Computed values

pyrite-type MgSe2 (Pa-3, cubic), temperature: 600, bands: hse06, carriers: holes, doping: 19 / AMSET without the carriers' screening of phonons (r²SCAN's bands fitted to HSE06's, with spin-orbit coupling) / hole mobility at 600 K (AMSET): 12 cm² V⁻¹ s⁻¹ / hole mobility μh at 600 K along the second-highest-mobility axis (AMSET): 12 cm² V⁻¹ s⁻¹ / ratio of POP to total scattering rate for holes in the pristine crystal at T = 600 K: 96 % / hole POP scattering rate at 600 K (undoped crystal): 168.2 per ps / AMSET carrier mobility at a p-type doping level of 10¹⁹ cm⁻³ and T = 600 K: 10 cm² V⁻¹ s⁻¹ / AMSET-predicted p-type electrical conductivity at a carrier density of 10¹⁹ cm⁻³ and T = 600 K: 15 S/cm
Ag3K2RbP2 (R-3m, rhombohedral) / AMSET without the carriers' screening of phonons (r²SCAN's bands fitted to HSE06's, with spin-orbit coupling) / hole mobility at 600 K (AMSET): 7 cm² V⁻¹ s⁻¹ / peak thermoelectric power factor (PF) for holes calculated with AMSET at 600 K: 6.6 μW/(cm K²) / p-type Seebeck coefficient S (10¹⁹ cm⁻³, 600 K, AMSET): 430 uV/K / peak p-type ZT at 600 K with an assumed lattice thermal conductivity: 0.32 / hole mobility μh at 600 K along the second-highest-mobility axis (AMSET): 8 cm² V⁻¹ s⁻¹ / hole POP scattering rate at 600 K (undoped crystal): 272.9 per ps
GaAlN2 (P3m1) / AMSET without the carriers' screening of phonons (r²SCAN's bands fitted to HSE06's, with spin-orbit coupling) / hole mobility at 600 K (AMSET): 9 cm² V⁻¹ s⁻¹ / peak thermoelectric power factor (PF) for holes calculated with AMSET at 600 K: 10.8 μW/(cm K²) / p-type Seebeck coefficient S (10¹⁹ cm⁻³, 600 K, AMSET): 475 uV/K / peak p-type ZT at 600 K with an assumed lattice thermal conductivity: 0.47 / hole mobility μh at 600 K along the second-highest-mobility axis (AMSET): 11 cm² V⁻¹ s⁻¹ / hole POP scattering rate at 600 K (undoped crystal): 100.1 per ps
AlCdSbSe (R3m, rhombohedral) / AMSET without the carriers' screening of phonons (r²SCAN's bands fitted to HSE06's, with spin-orbit coupling) / hole mobility at 600 K (AMSET): 61 cm² V⁻¹ s⁻¹ / peak thermoelectric power factor (PF) for holes calculated with AMSET at 600 K: 6.9 μW/(cm K²) / p-type Seebeck coefficient S (10¹⁹ cm⁻³, 600 K, AMSET): 276 uV/K / peak p-type ZT at 600 K with an assumed lattice thermal conductivity: 0.33 / hole mobility μh at 600 K along the second-highest-mobility axis (AMSET): 88 cm² V⁻¹ s⁻¹ / hole POP scattering rate at 600 K (undoped crystal): 73.1 per ps
NbGaI8 (C2/m, monoclinic), temperature: 600, bands: hse06, carriers: holes, doping: 19 / AMSET without the carriers' screening of phonons (r²SCAN's bands fitted to HSE06's, with spin-orbit coupling) / hole mobility at 600 K (AMSET): 1 cm² V⁻¹ s⁻¹ / hole mobility μh at 600 K along the second-highest-mobility axis (AMSET): 1 cm² V⁻¹ s⁻¹ / ratio of POP to total scattering rate for holes in the pristine crystal at T = 600 K: 92 % / hole POP scattering rate at 600 K (undoped crystal): 343.3 per ps / AMSET carrier mobility at a p-type doping level of 10¹⁹ cm⁻³ and T = 600 K: 1 cm² V⁻¹ s⁻¹ / AMSET-predicted p-type electrical conductivity at a carrier density of 10¹⁹ cm⁻³ and T = 600 K: 1 S/cm
Ba3IrC3N3 (P63/m, hexagonal), temperature: 600, carriers: holes, doping: 19 / AMSET, without screening, in r²SCAN with spin-orbit coupling / hole mobility at 600 K (AMSET): 1 cm² V⁻¹ s⁻¹ / p-type Seebeck coefficient S (10¹⁹ cm⁻³, 600 K, AMSET): 541 uV/K / peak thermoelectric power factor (PF) for holes calculated with AMSET at 600 K: 4.1 μW/(cm K²)
Sn2SeS (Pmc21) / AMSET without the carriers' screening of phonons (r²SCAN's bands fitted to HSE06's, with spin-orbit coupling) / hole mobility at 600 K (AMSET): 44 cm² V⁻¹ s⁻¹ / p-type Seebeck coefficient S (10¹⁹ cm⁻³, 600 K, AMSET): 268 uV/K / hole mobility μh at 600 K along the second-highest-mobility axis (AMSET): 42 cm² V⁻¹ s⁻¹ / hole POP scattering rate at 600 K (undoped crystal): 97.3 per ps / ratio of POP to total scattering rate for holes in the pristine crystal at T = 600 K: 92 % / AMSET-predicted p-type electrical conductivity at a carrier density of 10¹⁹ cm⁻³ and T = 600 K: 65 S/cm
GaCdCuS3 (Cc, monoclinic), temperature: 600, bands: hse06, carriers: holes, doping: 19 / AMSET without the carriers' screening of phonons (r²SCAN's bands fitted to HSE06's, with spin-orbit coupling) / hole mobility at 600 K (AMSET): 9 cm² V⁻¹ s⁻¹ / hole mobility μh at 600 K along the second-highest-mobility axis (AMSET): 6 cm² V⁻¹ s⁻¹ / ratio of POP to total scattering rate for holes in the pristine crystal at T = 600 K: 93 % / hole POP scattering rate at 600 K (undoped crystal): 176.6 per ps / AMSET carrier mobility at a p-type doping level of 10¹⁹ cm⁻³ and T = 600 K: 7 cm² V⁻¹ s⁻¹ / AMSET-predicted p-type electrical conductivity at a carrier density of 10¹⁹ cm⁻³ and T = 600 K: 12 S/cm
CdBeSi2P4 (I-4, tetragonal) / AMSET without the carriers' screening of phonons (r²SCAN's bands fitted to HSE06's, with spin-orbit coupling) / hole mobility at 600 K (AMSET): 77 cm² V⁻¹ s⁻¹ / peak thermoelectric power factor (PF) for holes calculated with AMSET at 600 K: 38.6 μW/(cm K²) / p-type Seebeck coefficient S (10¹⁹ cm⁻³, 600 K, AMSET): 429 uV/K / peak p-type ZT at 600 K with an assumed lattice thermal conductivity: 1.14 / hole mobility μh at 600 K along the second-highest-mobility axis (AMSET): 80 cm² V⁻¹ s⁻¹ / hole POP scattering rate at 600 K (undoped crystal): 32.9 per ps
CaCd2S3 (Imm2) / AMSET without the carriers' screening of phonons (r²SCAN's bands fitted to HSE06's, with spin-orbit coupling) / hole mobility at 600 K (AMSET): 2 cm² V⁻¹ s⁻¹ / peak thermoelectric power factor (PF) for holes calculated with AMSET at 600 K: 6.1 μW/(cm K²) / p-type Seebeck coefficient S (10¹⁹ cm⁻³, 600 K, AMSET): 534 uV/K / peak p-type ZT at 600 K with an assumed lattice thermal conductivity: 0.30 / hole mobility μh at 600 K along the second-highest-mobility axis (AMSET): 1 cm² V⁻¹ s⁻¹ / hole POP scattering rate at 600 K (undoped crystal): 394.8 per ps
Sc2GeTe4 (C2/m) / AMSET without the carriers' screening of phonons (r²SCAN's bands fitted to HSE06's, with spin-orbit coupling) / hole mobility at 600 K (AMSET): 18 cm² V⁻¹ s⁻¹ / peak thermoelectric power factor (PF) for holes calculated with AMSET at 600 K: 13.2 μW/(cm K²) / p-type Seebeck coefficient S (10¹⁹ cm⁻³, 600 K, AMSET): 365 uV/K / peak p-type ZT at 600 K with an assumed lattice thermal conductivity: 0.43 / hole mobility μh at 600 K along the second-highest-mobility axis (AMSET): 17 cm² V⁻¹ s⁻¹ / hole POP scattering rate at 600 K (undoped crystal): 164.5 per ps
La2N2S (C2/c) / AMSET without the carriers' screening of phonons (r²SCAN's bands fitted to HSE06's, with spin-orbit coupling) / hole mobility at 600 K (AMSET): 9 cm² V⁻¹ s⁻¹ / peak thermoelectric power factor (PF) for holes calculated with AMSET at 600 K: 13.3 μW/(cm K²) / p-type Seebeck coefficient S (10¹⁹ cm⁻³, 600 K, AMSET): 456 uV/K / peak p-type ZT at 600 K with an assumed lattice thermal conductivity: 0.51 / hole mobility μh at 600 K along the second-highest-mobility axis (AMSET): 4 cm² V⁻¹ s⁻¹ / hole POP scattering rate at 600 K (undoped crystal): 260.9 per ps
Tl2GeS3 (P-1), temperature: 600, carriers: holes, doping: 19 / AMSET, without screening, in r²SCAN with spin-orbit coupling / hole mobility at 600 K (AMSET): 2 cm² V⁻¹ s⁻¹ / p-type Seebeck coefficient S (10¹⁹ cm⁻³, 600 K, AMSET): 488 uV/K / peak thermoelectric power factor (PF) for holes calculated with AMSET at 600 K: 4.2 μW/(cm K²)
Zn3MgTe4 (I-42m, tetragonal) / AMSET without the carriers' screening of phonons (r²SCAN's bands fitted to HSE06's, with spin-orbit coupling) / hole mobility at 600 K (AMSET): 27 cm² V⁻¹ s⁻¹ / peak thermoelectric power factor (PF) for holes calculated with AMSET at 600 K: 12.9 μW/(cm K²) / p-type Seebeck coefficient S (10¹⁹ cm⁻³, 600 K, AMSET): 380 uV/K / peak p-type ZT at 600 K with an assumed lattice thermal conductivity: 0.53 / hole mobility μh at 600 K along the second-highest-mobility axis (AMSET): 26 cm² V⁻¹ s⁻¹ / hole POP scattering rate at 600 K (undoped crystal): 103.4 per ps
Y2TeS2 (Immm) / AMSET without the carriers' screening of phonons (r²SCAN's bands fitted to HSE06's, with spin-orbit coupling) / hole mobility at 600 K (AMSET): 9 cm² V⁻¹ s⁻¹ / peak thermoelectric power factor (PF) for holes calculated with AMSET at 600 K: 5.3 μW/(cm K²) / p-type Seebeck coefficient S (10¹⁹ cm⁻³, 600 K, AMSET): 384 uV/K / peak p-type ZT at 600 K with an assumed lattice thermal conductivity: 0.27 / hole mobility μh at 600 K along the second-highest-mobility axis (AMSET): 6 cm² V⁻¹ s⁻¹ / hole POP scattering rate at 600 K (undoped crystal): 280.0 per ps
AgMg2GaTe4 (I-42m) / AMSET without the carriers' screening of phonons (r²SCAN's bands fitted to HSE06's, with spin-orbit coupling) / hole mobility at 600 K (AMSET): 17 cm² V⁻¹ s⁻¹ / peak thermoelectric power factor (PF) for holes calculated with AMSET at 600 K: 10.6 μW/(cm K²) / p-type Seebeck coefficient S (10¹⁹ cm⁻³, 600 K, AMSET): 404 uV/K / peak p-type ZT at 600 K with an assumed lattice thermal conductivity: 0.46 / hole mobility μh at 600 K along the second-highest-mobility axis (AMSET): 17 cm² V⁻¹ s⁻¹ / hole POP scattering rate at 600 K (undoped crystal): 125.6 per ps
TaRhSn (F-43m), temperature: 600, carriers: holes, doping: 19 / AMSET, without screening, in r²SCAN with spin-orbit coupling / hole mobility at 600 K (AMSET): 14 cm² V⁻¹ s⁻¹ / p-type Seebeck coefficient S (10¹⁹ cm⁻³, 600 K, AMSET): 599 uV/K / peak thermoelectric power factor (PF) for holes calculated with AMSET at 600 K: 84.5 μW/(cm K²)